Computed values

When Ni2CoFe3(PO4)6 (R3) is calculated with r2SCAN+U, the mean atoms-in-molecules (AIM) basin volume for Ni is 10.1 Å³, the mean atoms-in-molecules (AIM) basin volume for Co is 7.5 Å³, the mean atoms-in-molecules (AIM) basin volume for Fe is 7.3 Å³, the mean atoms-in-molecules (AIM) basin volume for P is 2.8 Å³ and the mean atoms-in-molecules (AIM) basin volume for O is 14.9 Å³.